AlBLi2Se4 in I-4 by GGA-PBEsol → average volume per atom 20.2 Å3/atom
Ba2Pd in I4/mmm by r²SCAN-L → average volume per atom 40.3 Å3/atom
Al4GaN5 in Imm2 by PET-MAD-S 1.6 (machine-learned potential) → G_Hill 127.8 GPa, Hill Young's modulus EH 314.5 GPa, ν_VRH 0.230, empirically estimated Vickers hardness 19.30 GPa, longitudinal sound velocity vl (polycrystalline) 9.707 km s⁻¹, transverse elastic wave velocity in the polycrystal 5.747 km s⁻¹
AlGa2NP2 in I-4m2, -2.4% biaxial strain in the (001) plane by LDA → theoretical lowest direct bandgap 0.465 eV
MgS2Zn in I-42d by DD-r²SCANH → theoretical band gap 4.79 eV
Cu2MgSr in R3m by r²SCAN → ρab (phonon-limited, 300 K) 11.12 uOhm cm, e-ph resistivity at 300 K (I ∥ c) 26.98 uOhm cm, EPC constant λ 0.347, average distance an electron travels between collisions at 300 K 10.99 nm
GeHg2O4 in Fddd by r²SCAN → E_f -1.01 eV/atom
B2CoN2NiY2 in P-4m2 by GGA-PBEsol → D(E) averaged from about 0.2 eV below to about 0.2 eV above EF 0.343 states/eV per atom, G_Hill 114.9 GPa, Hill Young's modulus EH 290.3 GPa, c11 313.6 GPa, c12 161.5 GPa, c13 126.8 GPa